First-principles data

P42/nmc-phase Hf0.5Zr0.5O2 with 6.25% Sc cation substitution, charge-compensated by vacancies on 1.56% of O sites, plus uncompensated vacancies on another 1.56% of O sites, zero stress, one Hf15Zr15Sc2O62 special quasirandom structure (SQS) by DFT-PBEsol (remark: the same calculation in r2SCAN+rVV10 missed its lab check; the tetragonal cell is distorted, and is tetragonal only on average; linear only in small fields) => mean static relative permittivity at constant strain 44.3, lowest eigenvalue of the clamped static dielectric tensor 21.2, intermediate principal static dielectric constant (strain-clamped) 48.2, highest principal static k value at fixed strain 63.4
tetragonal (P42/nmc) phase of ZrO2 doped with Sc on 6.25% of cation sites, with 1.56% of the O sites vacant for charge compensation, epitaxially strained to the (111) plane of the polar phase at -2% biaxial strain, in its own lowest-energy orientation, single Zr30Sc2O63 SQS by DFT-PBEsol (remark: the same calculation in r2SCAN+rVV10 missed its lab check) => mean static relative permittivity at constant strain 52.5, static ε_zz at fixed strain, z along the film normal and the fourfold axis at about 55° to z 74.7, lowest eigenvalue of the clamped static dielectric tensor 20.8, intermediate principal static dielectric constant (strain-clamped) 38.8, highest principal static k value at fixed strain 97.9
Sn-alloyed anatase TiO2 with 7 Sn on the Ti sublattice per 8 formula units, single quasi-random structure, sp. gr. P-42m, a ≤ b (ideal anatase axes), single domain at 0 K, cell fixed at its stress-free shape and volume by DFT-PBEsol (remark: the same calculation in r2SCAN+rVV10 missed its lab check) => mean static relative permittivity 11.8, total (electronic + ionic) dielectric constant along a 12.9, static dielectric constant along b 12.9, static ε_r along c 9.69
P21/c HfO2 with 6.25% of the cations replaced by Sc, charge-balanced by O vacancies at 1.56% site concentration, epitaxially strained to the (111) plane of the polar phase at -1% biaxial strain, in its own lowest-energy orientation, single Hf30Sc2O63 SQS by DFT-PBEsol (remark: not checked against measurements; the monoclinic phase is strongly distorted) => mean static relative permittivity at constant strain 22.0, strain-clamped static permittivity along the film normal, long axis at ~55° and twofold axis at ~55° to the normal, normal within its acute angle 21.2, one third of the trace of the optical dielectric tensor 4.91, lowest eigenvalue of the clamped static dielectric tensor 15.8, intermediate principal static dielectric constant (strain-clamped) 21.4, highest principal static k value at fixed strain 29.0
rutile TiO2 with 2 Al_Ti and 1 V_O per 8-f.u. cell, lowest-energy configuration found, (001) film under 0% biaxial strain, space group Cm, ideal rutile axes with a ≤ b, single domain at 0 K and constant strain by DFT-PBEsol (remark: the same calculation in r2SCAN+rVV10 missed its lab check; undoped rutile TiO2 comes out much too soft) => mean static relative permittivity 45.3, static dielectric constant ε_s normal to the film plane 77.7, total (electronic + ionic) dielectric constant along a 29.2, static dielectric constant along b 29.2, static ε_r along c 77.7
monoclinic (P21/c) Hf0.5Zr0.5O2 with Sn on 12.5% of the cation sites, stress-free, one quasi-random Hf14Zr14Sn4O64 cell by DFT-r2SCAN => mean static relative permittivity at constant strain 18.8, lowest eigenvalue of the clamped static dielectric tensor 15.3, intermediate principal static dielectric constant (strain-clamped) 19.3, highest principal static k value at fixed strain 21.8
orthorhombic Pca2_1 Hf0.5Zr0.5O2 doped with Si on 3.12% of the cation sites, with uncompensated vacancies on 1.56% of the O sites, zero stress, one Zr16Hf15SiO63 special quasirandom structure (SQS) by DFT (LDA) (remark: not checked against measurements) => mean static relative permittivity at constant strain 23.0, one third of the trace of the optical dielectric tensor 5.49, static k value along the long a-axis at fixed strain 20.5, clamped static relative permittivity along b 25.0, polar-axis (c) static dielectric constant, strain-clamped 23.5
vacancy-compensated Er-doped Pca2₁ ZrO2, Er on 6.25% of cation sites and vacancies on 1.56% of O sites, (111) film, +2% epitaxial strain, one Zr30Er2O63 SQS supercell by r2SCAN+rVV10 (remark: not checked against measurements) => mean static relative permittivity at constant strain 29.1, low-frequency dielectric constant along the growth direction at constant strain 28.1, one third of the trace of the optical dielectric tensor 4.96, static k value along the long a-axis at fixed strain 22.3, clamped static relative permittivity along b 30.0, polar-axis (c) static dielectric constant, strain-clamped 35.0